| Compound | Space group | System | measured | Functional | Remark | Result |
|---|---|---|---|---|---|---|
| tantala (Ta₂O₅) | Pmmn | temperature: 300 | Ta2O5 (phase not stated): thermal conductivity 0.2 W/(m K) (thin film coating, photothermal displacement) | HSE06 | - | HSE06 BTE lattice thermal conductivity κ_L in the best-conducting direction at room temperature 18.73 W/m-K; directionally averaged lattice thermal conductivity κ_L of the isotopically pure crystal at room temperature from the HSE06 phonon BTE 11.74 W/m-K; relative weight of the four-phonon channel in the scattering of phonons that carry heat, from HSE06-based Boltzmann transport at room temperature 9.1 %; phonon mean free path at 50% cumulative lattice thermal conductivity at room temperature (BTE, HSE06) 16.7 nm; lattice thermal conductivity κ_a at room temperature (Boltzmann transport, HSE06 hybrid functional) 5.66 W/m-K; b-axis lattice thermal conductivity at room temperature (HSE06, phonon BTE) 10.79 W/m-K |
| cotunnite HfO2 | Pnma | - | - | HSE06 | - | HSE06 BTE lattice thermal conductivity κ_L in the best-conducting direction at room temperature 8.20 W/m-K |
| CaZr2Ge2O6(BO3)2 | R-3 | temperature: 300 | - | HSE06 | - | HSE06 BTE lattice thermal conductivity κ_L in the best-conducting direction at room temperature 9.67 W/m-K; directionally averaged lattice thermal conductivity κ_L of the isotopically pure crystal at room temperature from the HSE06 phonon BTE 7.99 W/m-K; relative weight of the four-phonon channel in the scattering of phonons that carry heat, from HSE06-based Boltzmann transport at room temperature 3.3 %; phonon mean free path at 50% cumulative lattice thermal conductivity at room temperature (BTE, HSE06) 43.3 nm; lattice thermal conductivity κ_a at room temperature (Boltzmann transport, HSE06 hybrid functional) 9.67 W/m-K; b-axis lattice thermal conductivity at room temperature (HSE06, phonon BTE) 9.67 W/m-K |
| TiGeO₄ | Cmmm | temperature: 300 | - | HSE06 | - | HSE06 BTE lattice thermal conductivity κ_L in the best-conducting direction at room temperature 27.17 W/m-K; directionally averaged lattice thermal conductivity κ_L of the isotopically pure crystal at room temperature from the HSE06 phonon BTE 18.93 W/m-K; relative weight of the four-phonon channel in the scattering of phonons that carry heat, from HSE06-based Boltzmann transport at room temperature 6.7 %; phonon mean free path at 50% cumulative lattice thermal conductivity at room temperature (BTE, HSE06) 25.8 nm; lattice thermal conductivity κ_a at room temperature (Boltzmann transport, HSE06 hybrid functional) 13.64 W/m-K; b-axis lattice thermal conductivity at room temperature (HSE06, phonon BTE) 15.13 W/m-K |
| magnesium cobaltite (MgCo₂O₄) | Fd-3m | temperature: 300 | - | HSE06 | - | HSE06 BTE lattice thermal conductivity κ_L in the best-conducting direction at room temperature 72.05 W/m-K; directionally averaged lattice thermal conductivity κ_L of the isotopically pure crystal at room temperature from the HSE06 phonon BTE 73.18 W/m-K; relative weight of the four-phonon channel in the scattering of phonons that carry heat, from HSE06-based Boltzmann transport at room temperature 1.8 %; phonon mean free path at 50% cumulative lattice thermal conductivity at room temperature (BTE, HSE06) 226.9 nm; lattice thermal conductivity κ_a at room temperature (Boltzmann transport, HSE06 hybrid functional) 72.05 W/m-K; b-axis lattice thermal conductivity at room temperature (HSE06, phonon BTE) 72.05 W/m-K |
| AlLaSr₂O₅ | P2₁/c | temperature: 300 | - | HSE06 | - | HSE06 BTE lattice thermal conductivity κ_L in the best-conducting direction at room temperature 2.33 W/m-K; directionally averaged lattice thermal conductivity κ_L of the isotopically pure crystal at room temperature from the HSE06 phonon BTE 2.01 W/m-K; relative weight of the four-phonon channel in the scattering of phonons that carry heat, from HSE06-based Boltzmann transport at room temperature 9.5 %; phonon mean free path at 50% cumulative lattice thermal conductivity at room temperature (BTE, HSE06) 19.6 nm; lattice thermal conductivity κ_a at room temperature (Boltzmann transport, HSE06 hybrid functional) 1.77 W/m-K; b-axis lattice thermal conductivity at room temperature (HSE06, phonon BTE) 1.93 W/m-K |
| scandium aluminate (ScAlO₃) | R3m | temperature: 300 | - | HSE06 | - | HSE06 BTE lattice thermal conductivity κ_L in the best-conducting direction at room temperature 23.39 W/m-K; directionally averaged lattice thermal conductivity κ_L of the isotopically pure crystal at room temperature from the HSE06 phonon BTE 21.97 W/m-K; relative weight of the four-phonon channel in the scattering of phonons that carry heat, from HSE06-based Boltzmann transport at room temperature 4.0 %; phonon mean free path at 50% cumulative lattice thermal conductivity at room temperature (BTE, HSE06) 55.9 nm; lattice thermal conductivity κ_a at room temperature (Boltzmann transport, HSE06 hybrid functional) 23.39 W/m-K; b-axis lattice thermal conductivity at room temperature (HSE06, phonon BTE) 23.39 W/m-K |
| Ca3N2 | C2/m | temperature: 300 | - | HSE06 | - | HSE06 BTE lattice thermal conductivity κ_L in the best-conducting direction at room temperature 3.41 W/m-K; directionally averaged lattice thermal conductivity κ_L of the isotopically pure crystal at room temperature from the HSE06 phonon BTE 2.87 W/m-K; relative weight of the four-phonon channel in the scattering of phonons that carry heat, from HSE06-based Boltzmann transport at room temperature 14.2 %; phonon mean free path at 50% cumulative lattice thermal conductivity at room temperature (BTE, HSE06) 4.6 nm; lattice thermal conductivity κ_a at room temperature (Boltzmann transport, HSE06 hybrid functional) 2.92 W/m-K; b-axis lattice thermal conductivity at room temperature (HSE06, phonon BTE) 3.41 W/m-K |
| Ti₂PbO₅ | Pbam | temperature: 300 | - | HSE06 | - | HSE06 BTE lattice thermal conductivity κ_L in the best-conducting direction at room temperature 2.70 W/m-K; directionally averaged lattice thermal conductivity κ_L of the isotopically pure crystal at room temperature from the HSE06 phonon BTE 2.16 W/m-K; relative weight of the four-phonon channel in the scattering of phonons that carry heat, from HSE06-based Boltzmann transport at room temperature 15.4 %; phonon mean free path at 50% cumulative lattice thermal conductivity at room temperature (BTE, HSE06) 3.1 nm; lattice thermal conductivity κ_a at room temperature (Boltzmann transport, HSE06 hybrid functional) 1.76 W/m-K; b-axis lattice thermal conductivity at room temperature (HSE06, phonon BTE) 2.70 W/m-K |
| KYHf3CN4 | R3m | - | - | HSE06 | - | HSE06 BTE lattice thermal conductivity κ_L in the best-conducting direction at room temperature 17.03 W/m-K |
| Lu2O3 | R-3c | temperature: 300 | Lu2O3 (bixbyite, Ia-3): thermal conductivity 12.6 W/(m K) | HSE06 | - | HSE06 BTE lattice thermal conductivity κ_L in the best-conducting direction at room temperature 14.90 W/m-K; directionally averaged lattice thermal conductivity κ_L of the isotopically pure crystal at room temperature from the HSE06 phonon BTE 14.75 W/m-K; relative weight of the four-phonon channel in the scattering of phonons that carry heat, from HSE06-based Boltzmann transport at room temperature 4.1 %; phonon mean free path at 50% cumulative lattice thermal conductivity at room temperature (BTE, HSE06) 141.7 nm; lattice thermal conductivity κ_a at room temperature (Boltzmann transport, HSE06 hybrid functional) 14.90 W/m-K; b-axis lattice thermal conductivity at room temperature (HSE06, phonon BTE) 14.90 W/m-K |
| aluminum oxide (Al₂O₃) | Pnma | temperature: 300, grain: 20 | Al2O3 (corundum, R-3c): thermal conductivity 0.3 W/(cm K) (in the basal plane, 298 K) | HSE06 | - | HSE06 BTE lattice thermal conductivity κ_L in the best-conducting direction at room temperature 44.16 W/m-K; directionally averaged lattice thermal conductivity κ_L of the isotopically pure crystal at room temperature from the HSE06 phonon BTE 31.64 W/m-K; relative weight of the four-phonon channel in the scattering of phonons that carry heat, from HSE06-based Boltzmann transport at room temperature 3.0 %; phonon mean free path at 50% cumulative lattice thermal conductivity at room temperature (BTE, HSE06) 52.6 nm; lattice thermal conductivity κ_a at room temperature (Boltzmann transport, HSE06 hybrid functional) 28.66 W/m-K; b-axis lattice thermal conductivity at room temperature (HSE06, phonon BTE) 44.16 W/m-K |
| wurtzite zinc sulphide | P6₃mc | temperature: 300 | ZnS (wurtzite, P63mc): thermal conductivity 27 W/(m K) (in the basal plane) | HSE06 | - | HSE06 BTE lattice thermal conductivity κ_L in the best-conducting direction at room temperature 36.64 W/m-K; directionally averaged lattice thermal conductivity κ_L of the isotopically pure crystal at room temperature from the HSE06 phonon BTE 39.23 W/m-K; relative weight of the four-phonon channel in the scattering of phonons that carry heat, from HSE06-based Boltzmann transport at room temperature 20.2 %; phonon mean free path at 50% cumulative lattice thermal conductivity at room temperature (BTE, HSE06) 389.3 nm; lattice thermal conductivity κ_a at room temperature (Boltzmann transport, HSE06 hybrid functional) 35.60 W/m-K; b-axis lattice thermal conductivity at room temperature (HSE06, phonon BTE) 35.60 W/m-K |
| cristobalite-type BPO4 | I-4 | temperature: 300 | - | HSE06 | - | HSE06 BTE lattice thermal conductivity κ_L in the best-conducting direction at room temperature 51.06 W/m-K; directionally averaged lattice thermal conductivity κ_L of the isotopically pure crystal at room temperature from the HSE06 phonon BTE 48.55 W/m-K; relative weight of the four-phonon channel in the scattering of phonons that carry heat, from HSE06-based Boltzmann transport at room temperature 11.7 %; phonon mean free path at 50% cumulative lattice thermal conductivity at room temperature (BTE, HSE06) 44.6 nm; lattice thermal conductivity κ_a at room temperature (Boltzmann transport, HSE06 hybrid functional) 51.06 W/m-K; b-axis lattice thermal conductivity at room temperature (HSE06, phonon BTE) 51.06 W/m-K |
| BeZnGeSiN₄ | I-4 | temperature: 300 | - | HSE06 | - | HSE06 BTE lattice thermal conductivity κ_L in the best-conducting direction at room temperature 61.93 W/m-K; directionally averaged lattice thermal conductivity κ_L of the isotopically pure crystal at room temperature from the HSE06 phonon BTE 61.61 W/m-K; relative weight of the four-phonon channel in the scattering of phonons that carry heat, from HSE06-based Boltzmann transport at room temperature 2.0 %; phonon mean free path at 50% cumulative lattice thermal conductivity at room temperature (BTE, HSE06) 319.0 nm; lattice thermal conductivity κ_a at room temperature (Boltzmann transport, HSE06 hybrid functional) 52.13 W/m-K; b-axis lattice thermal conductivity at room temperature (HSE06, phonon BTE) 52.13 W/m-K |
| Be₆SiO₈ | P-42m | temperature: 300 | - | HSE06 | - | HSE06 BTE lattice thermal conductivity κ_L in the best-conducting direction at room temperature 108.79 W/m-K; directionally averaged lattice thermal conductivity κ_L of the isotopically pure crystal at room temperature from the HSE06 phonon BTE 105.52 W/m-K; relative weight of the four-phonon channel in the scattering of phonons that carry heat, from HSE06-based Boltzmann transport at room temperature 1.9 %; phonon mean free path at 50% cumulative lattice thermal conductivity at room temperature (BTE, HSE06) 102.2 nm; lattice thermal conductivity κ_a at room temperature (Boltzmann transport, HSE06 hybrid functional) 101.59 W/m-K; b-axis lattice thermal conductivity at room temperature (HSE06, phonon BTE) 101.59 W/m-K |
| ordered Sn₀.₅Ge₀.₁₂₅Si₀.₃₇₅ | P-43m | temperature: 300 | - | HSE06 | - | HSE06 BTE lattice thermal conductivity κ_L in the best-conducting direction at room temperature 69.32 W/m-K; directionally averaged lattice thermal conductivity κ_L of the isotopically pure crystal at room temperature from the HSE06 phonon BTE 81.53 W/m-K; HSE06 four-phonon scattering fraction for heat-carrying modes at room temperature 18 %; phonon mean free path at 50% cumulative lattice thermal conductivity at room temperature (BTE, HSE06) 1654.6 nm; lattice thermal conductivity κ_a at room temperature (Boltzmann transport, HSE06 hybrid functional) 69.32 W/m-K; b-axis lattice thermal conductivity at room temperature (HSE06, phonon BTE) 69.32 W/m-K |
| CsTiNbO5 | Pnma | temperature: 300 | - | HSE06+D3 | - | HSE06 BTE lattice thermal conductivity κ_L in the best-conducting direction at room temperature 5.40 W/m-K; directionally averaged lattice thermal conductivity κ_L of the isotopically pure crystal at room temperature from the HSE06 phonon BTE 2.89 W/m-K; relative weight of the four-phonon channel in the scattering of phonons that carry heat, from HSE06-based Boltzmann transport at room temperature 6.5 %; phonon mean free path at 50% cumulative lattice thermal conductivity at room temperature (BTE, HSE06) 9.2 nm; lattice thermal conductivity κ_a at room temperature (Boltzmann transport, HSE06 hybrid functional) 2.11 W/m-K; b-axis lattice thermal conductivity at room temperature (HSE06, phonon BTE) 5.40 W/m-K |
| ZrSn3O8 | Pmmm | temperature: 300 | - | HSE06 | - | HSE06 BTE lattice thermal conductivity κ_L in the best-conducting direction at room temperature 44.51 W/m-K; directionally averaged lattice thermal conductivity κ_L of the isotopically pure crystal at room temperature from the HSE06 phonon BTE 34.55 W/m-K; relative weight of the four-phonon channel in the scattering of phonons that carry heat, from HSE06-based Boltzmann transport at room temperature 4.0 %; phonon mean free path at 50% cumulative lattice thermal conductivity at room temperature (BTE, HSE06) 69.5 nm; lattice thermal conductivity κ_a at room temperature (Boltzmann transport, HSE06 hybrid functional) 28.04 W/m-K; b-axis lattice thermal conductivity at room temperature (HSE06, phonon BTE) 27.27 W/m-K |
| B3 magnesium telluride | - | temperature: 300 | - | HSE06 | - | HSE06 BTE lattice thermal conductivity κ_L in the best-conducting direction at room temperature 17.78 W/m-K; directionally averaged lattice thermal conductivity κ_L of the isotopically pure crystal at room temperature from the HSE06 phonon BTE 18.73 W/m-K; relative weight of the four-phonon channel in the scattering of phonons that carry heat, from HSE06-based Boltzmann transport at room temperature 19.2 %; phonon mean free path at 50% cumulative lattice thermal conductivity at room temperature (BTE, HSE06) 142.9 nm; lattice thermal conductivity κ_a at room temperature (Boltzmann transport, HSE06 hybrid functional) 17.78 W/m-K; b-axis lattice thermal conductivity at room temperature (HSE06, phonon BTE) 17.78 W/m-K |
| PtBe₅Te₆ | P4₂/mmc | temperature: 300 | - | HSE06 | - | HSE06 BTE lattice thermal conductivity κ_L in the best-conducting direction at room temperature 37.49 W/m-K; directionally averaged lattice thermal conductivity κ_L of the isotopically pure crystal at room temperature from the HSE06 phonon BTE 36.73 W/m-K; relative weight of the four-phonon channel in the scattering of phonons that carry heat, from HSE06-based Boltzmann transport at room temperature 7.0 %; phonon mean free path at 50% cumulative lattice thermal conductivity at room temperature (BTE, HSE06) 115.6 nm; lattice thermal conductivity κ_a at room temperature (Boltzmann transport, HSE06 hybrid functional) 37.49 W/m-K; b-axis lattice thermal conductivity at room temperature (HSE06, phonon BTE) 37.49 W/m-K |
| Ga₂AgSi₂AsP₄ | P1 | - | - | HSE06 | - | HSE06 BTE lattice thermal conductivity κ_L in the best-conducting direction at room temperature 13.31 W/m-K; proportion of κ_lat remaining with grain-boundary scattering in 50 nm grains at room temperature (HSE06 hybrid functional) 22 % |
| MnGe3O8 | Cmmm | temperature: 300 | - | HSE06 | without scattering by spins | HSE06 BTE lattice thermal conductivity κ_L in the best-conducting direction at room temperature 52.60 W/m-K; directionally averaged lattice thermal conductivity κ_L of the isotopically pure crystal at room temperature from the HSE06 phonon BTE 42.41 W/m-K; lattice thermal conductivity κ_a at room temperature (Boltzmann transport, HSE06 hybrid functional) 36.65 W/m-K; b-axis lattice thermal conductivity at room temperature (HSE06, phonon BTE) 32.79 W/m-K; phonon thermal conductivity along c at room temperature from Boltzmann transport calculations with the HSE06 hybrid functional 52.60 W/m-K |
| NpTlO₄ | P2₁/c | temperature: 300 | - | HSE06 | - | HSE06 BTE lattice thermal conductivity κ_L in the best-conducting direction at room temperature 1.05 W/m-K; directionally averaged lattice thermal conductivity κ_L of the isotopically pure crystal at room temperature from the HSE06 phonon BTE 0.81 W/m-K; relative weight of the four-phonon channel in the scattering of phonons that carry heat, from HSE06-based Boltzmann transport at room temperature 24.5 %; phonon mean free path at 50% cumulative lattice thermal conductivity at room temperature (BTE, HSE06) 1.4 nm; lattice thermal conductivity κ_a at room temperature (Boltzmann transport, HSE06 hybrid functional) 0.32 W/m-K; b-axis lattice thermal conductivity at room temperature (HSE06, phonon BTE) 1.05 W/m-K |
| ZnBeTe2 | P3m1 | temperature: 300 | - | HSE06 | - | HSE06 BTE lattice thermal conductivity κ_L in the best-conducting direction at room temperature 15.63 W/m-K; directionally averaged lattice thermal conductivity κ_L of the isotopically pure crystal at room temperature from the HSE06 phonon BTE 14.56 W/m-K; relative weight of the four-phonon channel in the scattering of phonons that carry heat, from HSE06-based Boltzmann transport at room temperature 13.6 %; phonon mean free path at 50% cumulative lattice thermal conductivity at room temperature (BTE, HSE06) 112.3 nm; lattice thermal conductivity κ_a at room temperature (Boltzmann transport, HSE06 hybrid functional) 15.63 W/m-K; b-axis lattice thermal conductivity at room temperature (HSE06, phonon BTE) 15.63 W/m-K |
| yttria (Y₂O₃) | R-3c | temperature: 300 | Y2O3 (Ia-3): thermal conductivity 13 W/(m K) (ceramic, 298 K, laser flash) | HSE06 | - | HSE06 BTE lattice thermal conductivity κ_L in the best-conducting direction at room temperature 13.36 W/m-K; directionally averaged lattice thermal conductivity κ_L of the isotopically pure crystal at room temperature from the HSE06 phonon BTE 13.07 W/m-K; relative weight of the four-phonon channel in the scattering of phonons that carry heat, from HSE06-based Boltzmann transport at room temperature 3.3 %; phonon mean free path at 50% cumulative lattice thermal conductivity at room temperature (BTE, HSE06) 94.9 nm; lattice thermal conductivity κ_a at room temperature (Boltzmann transport, HSE06 hybrid functional) 13.36 W/m-K; b-axis lattice thermal conductivity at room temperature (HSE06, phonon BTE) 13.36 W/m-K |
| magnesium germanium arsenide (MgGeAs₂) | Pna2₁ | temperature: 300 | - | HSE06 | - | HSE06 BTE lattice thermal conductivity κ_L in the best-conducting direction at room temperature 12.05 W/m-K; directionally averaged lattice thermal conductivity κ_L of the isotopically pure crystal at room temperature from the HSE06 phonon BTE 11.97 W/m-K; relative weight of the four-phonon channel in the scattering of phonons that carry heat, from HSE06-based Boltzmann transport at room temperature 9.3 %; phonon mean free path at 50% cumulative lattice thermal conductivity at room temperature (BTE, HSE06) 151.8 nm; lattice thermal conductivity κ_a at room temperature (Boltzmann transport, HSE06 hybrid functional) 11.40 W/m-K; b-axis lattice thermal conductivity at room temperature (HSE06, phonon BTE) 11.78 W/m-K |
| SnHfO₄ | Pmn2₁ | - | - | HSE06 | - | HSE06 BTE lattice thermal conductivity κ_L in the best-conducting direction at room temperature 34.01 W/m-K |
| Mg3ZnTi4O12 | R3 | temperature: 300 | - | HSE06 | - | HSE06 BTE lattice thermal conductivity κ_L in the best-conducting direction at room temperature 6.34 W/m-K; directionally averaged lattice thermal conductivity κ_L of the isotopically pure crystal at room temperature from the HSE06 phonon BTE 6.21 W/m-K; relative weight of the four-phonon channel in the scattering of phonons that carry heat, from HSE06-based Boltzmann transport at room temperature 7.8 %; phonon mean free path at 50% cumulative lattice thermal conductivity at room temperature (BTE, HSE06) 52.3 nm; lattice thermal conductivity κ_a at room temperature (Boltzmann transport, HSE06 hybrid functional) 6.34 W/m-K; b-axis lattice thermal conductivity at room temperature (HSE06, phonon BTE) 6.34 W/m-K |
| ZrMgN₂ | I4₁/amd | - | - | HSE06 | - | HSE06 BTE lattice thermal conductivity κ_L in the best-conducting direction at room temperature 13.48 W/m-K |
| nickel bromate (Ni(BrO₃)₂) | P2₁ | temperature: 300 | - | HSE06 | without scattering by spins | HSE06 BTE lattice thermal conductivity κ_L in the best-conducting direction at room temperature 1.20 W/m-K; directionally averaged lattice thermal conductivity κ_L of the isotopically pure crystal at room temperature from the HSE06 phonon BTE 0.96 W/m-K; lattice thermal conductivity κ_a at room temperature (Boltzmann transport, HSE06 hybrid functional) 1.11 W/m-K; b-axis lattice thermal conductivity at room temperature (HSE06, phonon BTE) 0.58 W/m-K; phonon thermal conductivity along c at room temperature from Boltzmann transport calculations with the HSE06 hybrid functional 1.19 W/m-K |
| Cu₂TlCsO₂ | Imm2 | temperature: 300 | - | HSE06 | - | HSE06 BTE lattice thermal conductivity κ_L in the best-conducting direction at room temperature 0.54 W/m-K; directionally averaged lattice thermal conductivity κ_L of the isotopically pure crystal at room temperature from the HSE06 phonon BTE 0.49 W/m-K; relative weight of the four-phonon channel in the scattering of phonons that carry heat, from HSE06-based Boltzmann transport at room temperature 26.4 %; phonon mean free path at 50% cumulative lattice thermal conductivity at room temperature (BTE, HSE06) 5.1 nm; lattice thermal conductivity κ_a at room temperature (Boltzmann transport, HSE06 hybrid functional) 0.51 W/m-K; b-axis lattice thermal conductivity at room temperature (HSE06, phonon BTE) 0.54 W/m-K |